Computed values

compound, space group, case, theory, remark, result
Pd8Zn3P2, Cmmm, -, DFT (r2SCAN), -, density of states within about 0.4 eV of the Fermi level 0.255 states/eV per atom
tetragonal MgPd7As2Te2, I4/mmm, "Te-site Cl, 1 out of 4", DFT-PBEsol, -, density of states within about 0.4 eV of the Fermi level 0.436 states/eV per atom
Ca3Au8Sn3, P-1, "neutral Au vacancy (10-fold site), 28-atom cell", HSE12s, -, density of states within about 0.4 eV of the Fermi level 0.329 states/eV per atom
tetragonal Sc3RhAu2, P4/mmm, -, SCAN+rVV10, -, density of states within about 0.4 eV of the Fermi level 0.561 states/eV per atom
monoclinic Mo2V2Se7Te, Cm, "neutral native vanadium interstitial, simulation box of 24 atoms", rVV10, "doubtful: the cells may differ in a second way, such as a distortion that only some of them made, so their differences needn't come from the stated change", density of states within about 0.4 eV of the Fermi level 0.572 states/eV per atom; spin polarisation near the Fermi level 12.42 %; net spin moment of the cell 1.524 μB; largest spin moment on one atom 2.111 μB
Mn2Fe3Ni7, F222, -, hybrid DFT (HSE06), -, density of states within about 0.4 eV of the Fermi level 0.237 states/eV per atom; spin polarisation near the Fermi level -8.57 %; largest spin moment on one atom 3.890 μB
tetragonal Ru2PtGa3, P4/mmm, "Ru-site Co, 1 out of 8", rev-vdW-DF2, -, density of states within about 0.4 eV of the Fermi level 0.429 states/eV per atom
NaCl-type scandium monosulphide, -, "Sc-site Pd, 1 out of 16", DFT-PBEsol, -, density of states within about 0.4 eV of the Fermi level 0.489 states/eV per atom